Calculated properties

RS-DDH predicts that Ca2SrBaP2O in I4mm has a calculated band gap of 1.6 eV.
r2SCAN+D3(BJ)-ATM gives CdNa2GeSe4 in I-4 a calculated band gap of 2.1 eV.